the ruthenium silicide Ru₂Si (Pnma, no. 62) (0.2 at% Ru above stoichiometry) was studied in r2SCAN + dilute-defect thermodynamics (remark: this method missed its lab check on diffusion in compounds), where its effective activation energy at 300 °C of diffusion by the Ru vacancy, formation plus migration (along a) equals 3.59 eV and its effective activation energy at 300 °C of diffusion by the Si vacancy, formation plus migration (along a) equals 4.40 eV.
Within PBEsol + dilute-defect thermodynamics, RuSi (Pm-3m) (0.2 at.% excess Si) (remark: the same calculation in r2SCAN missed its lab check on diffusion in compounds) is found to have an effective activation energy at 300 °C of diffusion by the Ru vacancy, formation plus migration of 4.08 eV, an effective activation energy at 300 °C of diffusion by the Si vacancy, formation plus migration of 3.68 eV, an effective activation energy at 300 °C of diffusion by the Ru antisite-vacancy pair, formation plus migration of 9.43 eV and an effective activation energy at 300 °C of diffusion by the divacancy, formation plus migration of 4.31 eV.